Crystal; System; Theory; Remark; Result
Ge dangling bond backed by two Si and one Ge near the interface of SiO2 on relaxed Si0.75Ge0.25(001); 0.9 Å into the Si0.75Ge0.25 from interface 1, total charge 0, reaction: Ge• + HF → Ge-F + H; DFT (r2SCAN); "one path at one site in one model; the released atom ends up bonded, not free; not checked against measurements"; forward barrier 1.26 eV
trivalent Ge center back-bonded to two Ge atoms and one O atom near the Ge(001)/GeO2 interface; 0.9 Å into the Ge from interface 1, total charge -1, reaction: Ge-H → H in one of that atom's back bonds; HISS; "one path at one site in one model; a carrier stays in the bands, so the reacting atoms have another charge; not checked against measurements"; "forward barrier 1.64 eV; reverse barrier 0.70 eV; reaction energy (final less initial state) 0.94 eV"